1. bare TiN(100) versus amorphous Si3N4 with 4.3 NH2 and 4.3 NH per nm², initial uptake of RuO4 after the inhibitor pyridine (100 Pa; a layer with a one-molecule gap in each cell wherever it stays), precursor at 10 Pa: transition-state theory on rev-vdW-DF2//r²SCAN+rVV10 (no better than guessing on published processes) (remark: this method missed its lab check on sticking probabilities; first steps on ideal surfaces, not a film's selectivity; one patch of a glass that a learned potential made; the limits are for a further step that takes 1 s or no time; the slab has a lower form; this approach missed its lab check on selectivity; uptake on TiN(100) may be too high) lower limit of log10 of the uptake rate on TiN(100) over that on Si<sub>3</sub>N<sub>4</sub> at 350 °C 7.8, upper limit of log10 of the uptake rate on TiN(100) over that on Si<sub>3</sub>N<sub>4</sub> at 350 °C 10.1